* SrMoF6 (I4/m): vdW-DF-C09 net moment 0.2 μB per atom
* Sr₂CaMgO₄ (Cmmm, orthorhombic): LDA hole mass (harmonic mean over directions) 0.996 m_e
* Hg₂Zn₄S₃Se₃ (P3m1, trigonal), -2% uniaxial strain along [0001]: PBEsol energy relative to the unstrained cell 2.624 meV/atom, uniaxial stress, positive in tension -1.836 GPa
* Re₄S₄Te₃Se (R3m, rhombohedral), +1% biaxial strain in the (0001) plane, other dimensions held: r²SCAN (remark: without LO-TO splitting) top optical phonon 455 cm⁻¹
* ScAlN₂ (P4/mmm, tetragonal), at 4.5 GPa: PBEsol (remark: without LO-TO splitting) top optical phonon 649 cm⁻¹
* ScGaAl2N4 (Cmmm), -1.5% uniaxial strain along [100]: PBEsol calculated smallest direct gap 2.250 eV
* GeSi₃ (P-6m2, hexagonal): PBEsol lowest optical phonon at the zone centre (negative if imaginary) 66.00 cm⁻¹
* Hg2SnGeP4 (I-4): LDA energy of formation 0.0 eV per atom